formula & system & method & near-Fermi-level density of states (DOS, window half-width ≈ 0.4 eV) [states/eV per atom] \\
\hline
ThCr2Si2-type SrCo$_{2}$Si$_{2}$ & neutral silicon-on-cobalt antisite (Si$_\text{Co}$), simulation box of 25 atoms & optB86b-vdW & 0.585 \\